Computed values

the reactant complex of the gas-phase silylation ScBr3 + Si2H6 → Sc(SiH3)Br2 + SiH3Br, singlet | ωB97M-V//ωB97X-D3(BJ) (remark: not checked against measurements) | H − H(separated reactants) at 298 K -47.2 kJ/mol
gaseous Ru(allyl)(CO), name: (allyl)(carbonyl)ruthenium | r2SCAN-D4//ωB97X-D3(BJ) (remark: not checked against measurements; a ground state's spin is unsure) | EA_ad 1.08 eV | vertical detachment energy (VDE) of the anion 1.20 eV
H elimination from cyclo[CH2CH2CH2CHCHCH]* on Ru(0001) to give chd* + H*, chd: 1,3-cyclohexadiene | r2SCAN+rVV10//rev-vdW-DF2 (remark: the same calculation in rev-vdW-DF2 missed its lab check) | ETS − EIS, with the adsorbed reactant as initial state 0.44 eV
Zn at the coincidence interface of Cu(111) with N-terminated TiN(111), one solute atom per 0.66 nm², matched at 4:3 surface cells, rotated by 30°, TiN strained by -2.4% and -2.4% | r2SCAN meta-GGA (remark: this method missed its lab check; an idealized interface, with no sites tried inside the TiN) | Rice-Wang change in cleavage work per impurity atom (negative when embrittling), impurity left on the TiN side of the cleaved interface -0.41 eV | ΔW_sep/A, solute on the TiN fracture surface -0.10 J/m2
gaseous Fe(CO)4(NH3), name: amminetetracarbonyliron | r2SCAN-D4//ωB97X-D3(BJ) (remark: not checked against measurements; the double hybrid and the other functionals disagree) | VIE 7.74 eV | first adiabatic ionization energy 7.15 eV | adiabatic electron affinity (AEA) with the anion as a loose complex of fragments 1.67 eV
CH2CCHCCH adsorbed on Al/Ni-terminated NiAl(110) | RPBE//rev-vdW-DF2 (remark: the same calculation in rev-vdW-DF2 missed its lab check) | E_ads (negative if bound) -1.54 eV | formation energy referenced to gas-phase CH4 and H2 8.11 eV
initially bare MgO(100), after replacing 11.4 O per nm² by 2 F each, 1.41 nm² cell | HSE06//r2SCAN+rVV10 (remark: a rebuilt layer, which a real surface needn't reach; the slab may be too thin) | energy of the highest occupied electronic state in the slab's upper half, with the vacuum level at zero -7.83 eV | CBM of the slab's upper half vs. vacuum -1.26 eV
reaction AlH3(N(CH3)3)* → AlH2(N(CH3)3)* + H* on Al-terminated θ-CuAl2(001) precovered with 2.2 acac per nm², 1.83 nm² cell, acac: acetylacetonate | RPBE//rev-vdW-DF2 (remark: the layer has a lower arrangement that the search missed; the barrier may be too high, as the path starts above the reactants' lowest state; the layer rearranges into a higher form than its reference, and a lower one may exist) | ETS − E(gas-phase reactant) 1.12 eV
the aqueous equilibrium [Sn(C2H3N3)(H2O)3]²⁺ ⇌ [Sn(C2H3N3)(OH)(H2O)2]⁺ + H⁺, ligand, in any protonation state: 1,2,4-triazole | ωB97M-V/SMD//B3LYP-D4 with 12 explicit outer waters (remark: this method missed its lab check; the method's mean absolute error on like measurements is 1.6 log units) | pKa (25 °C) 3.0 | ΔG°_rxn(25 °C) 17.3 kJ/mol
gas-phase dissociation BH2(OSiMe3) → BH(OSiMe3) + H | PBE0-D3(BJ)//ωB97X-D3(BJ) (remark: not checked against measurements) | BDE at 0 K 4.16 eV
a-SiO2 slab with 4.1 surface OH per nm², reaction Ru(C6H6)(chd) → Ru(C6H6)* + chd (Ru(C6H6)(chd) = (benzene)(1,3-cyclohexadiene)ruthenium) at a full inhibitor layer of (dimethylamino)trimethylsilane (bound by SiMe3(NMe2) + H* → SiC3H9* + C2H7N; 2.8 per nm²), 1.45 nm² surface unit cell, gas-phase pressure of 10 Pa | transition-state theory on HSE06-D3(BJ)//r2SCAN+rVV10 (remark: not checked against measurements; a higher saddle may lie on the way; from a constrained structure, not a true saddle; one patch of a glass that a learned potential made; the constraint may raise the top; the slab has a lower form; the true top may be higher; with estimated vibrations) | Arrhenius activation energy of the reaction from the adsorbed state at 250 °C 4.60 eV | common logarithm of the forward reaction rate coefficient (per second, from the adsorbed state) at 250 °C -31.5 | log10 of the fraction of impinging molecules that react at 250 °C -44.0
a-Ga-Zn-O (Ga:Zn = 1:5) containing an H_i defect, number of atoms: 150, sample index: 3 | r2SCAN + transition-state theory (remark: a learned potential made the glass; not checked against measurements) | ratio of proton to deuteron diffusion coefficients at 100 °C 1.7 | ratio of proton to deuteron diffusion coefficients at 200 °C 1.7 | ratio of proton to deuteron diffusion coefficients at 300 °C 1.7 | ratio of proton to deuteron diffusion coefficients at 400 °C 1.6